First-principles data

1. B<sub>4</sub>AsP<sub>3</sub> (I-42m, tetragonal), temperature: 300: hybrid DFT (HSE06) phonon thermal conductivity along c at room temperature from Boltzmann transport calculations with the HSE06 hybrid functional 287.81 W/mK
2. yttrium nickel zirconium oxide (Y<sub>4</sub>Ni<sub>3</sub>ZrO<sub>14</sub>) (R-3m, rhombohedral), temperature: 300: hybrid DFT (HSE06) phonon thermal conductivity along c at room temperature from Boltzmann transport calculations with the HSE06 hybrid functional 3.24 W/mK
3. cobalt aluminum oxide (Co<sub>4</sub>Al<sub>2</sub>O<sub>9</sub>) (P-3c1, trigonal), temperature: 300: hybrid DFT (HSE06) phonon thermal conductivity along c at room temperature from Boltzmann transport calculations with the HSE06 hybrid functional 57.85 W/mK
4. beryllium molybdenum oxide (Be<sub>4</sub>MoO<sub>7</sub>) (P6<sub>3</sub>mc, hexagonal), temperature: 300: hybrid DFT (HSE06) phonon thermal conductivity along c at room temperature from Boltzmann transport calculations with the HSE06 hybrid functional 29.17 W/mK
5. Al<sub>2</sub>SiO<sub>5</sub> (C2/c, monoclinic), temperature: 300: hybrid DFT (HSE06) phonon thermal conductivity along c at room temperature from Boltzmann transport calculations with the HSE06 hybrid functional 54.13 W/mK [experimental value: Al2SiO5 (sillimanite, Pnma): thermal conductivity = 9.09 W/(m K) (polycrystal, 298 K)]
6. yttrium scandium oxide (YScO<sub>3</sub>) (P6<sub>3</sub>cm, hexagonal), temperature: 300: hybrid DFT (HSE06) phonon thermal conductivity along c at room temperature from Boltzmann transport calculations with the HSE06 hybrid functional 10.44 W/mK [experimental value: YScO3 (cubic sesquioxide, Ia-3): thermal conductivity = 4.1 W/(m K) (single crystal, undoped)]
7. tin tantalum oxide (Sn<sub>2</sub>Ta<sub>2</sub>O<sub>9</sub>) (P2/m, monoclinic), temperature: 300, grain: 20: hybrid DFT (HSE06) phonon thermal conductivity along c at room temperature from Boltzmann transport calculations with the HSE06 hybrid functional 5.35 W/mK
8. GeB<sub>2</sub>O<sub>5</sub> (C2, monoclinic), temperature: 300: hybrid DFT (HSE06) phonon thermal conductivity along c at room temperature from Boltzmann transport calculations with the HSE06 hybrid functional 33.47 W/mK
9. barium tin iridium oxide (BaSnIr<sub>2</sub>O<sub>6</sub>) (Cmcm, orthorhombic), temperature: 300: hybrid DFT (HSE06) phonon thermal conductivity along c at room temperature from Boltzmann transport calculations with the HSE06 hybrid functional 2.79 W/mK
10. zinc blende SiC, temperature: 300: hybrid DFT (HSE06) phonon thermal conductivity along c at room temperature from Boltzmann transport calculations with the HSE06 hybrid functional 517.82 W/mK, relative increase in HSE06 κ<sub>ph</sub> at room temperature with all elements monoisotopic 18.8 % [experimental value: thermal conductivity = 490 W/(m K) (β (3C), single crystal, 300 K)]
11. Cd<sub>2</sub>CuTlSb<sub>2</sub>Se<sub>6</sub> (I-42m, tetragonal), temperature: 300: hybrid DFT (HSE06) phonon thermal conductivity along c at room temperature from Boltzmann transport calculations with the HSE06 hybrid functional 0.28 W/mK
12. vanadium oxide (V<sub>2</sub>O<sub>5</sub>) (Pnma, orthorhombic), temperature: 300: HSE06+D3 phonon thermal conductivity along c at room temperature from Boltzmann transport calculations with the HSE06 hybrid functional 1.45 W/mK [experimental value: V2O5 (Pmmn): thermal conductivity = 4.4 W/(m K) (298 K)]